## wurtzite AlN (P63mc), Ce on Al's site, neutral, 1 unpaired electron, 1e20 defects/cm³
HSE06 (partly with r²SCAN force constants) + T-matrix and Boltzmann transport results
remark: the same calculation in r2SCAN missed its lab check; leaves out scattering by the defect's spin or reorientation
mean defect scattering rate of 2 THz phonons: 13 ns⁻¹
mean defect scattering rate of 3 THz phonons: 810 ns⁻¹
mean defect scattering rate of 4 THz phonons: 150 ns⁻¹
mean defect scattering rate of 6 THz phonons: 90 ns⁻¹
mean defect scattering rate of 8 THz phonons: 120 ns⁻¹
mean defect scattering rate of 12 THz phonons: 100 ns⁻¹